DFT results

| Formula | Symmetry | Method | Density ρ [g cm⁻³] | Energy above the convex hull of competing phases [meV atom⁻¹] |
|---|---|---|---|---|
| Cu2MgTi2Ta2O12 | Pnnn | r2SCAN+U | 6.41 | 42 |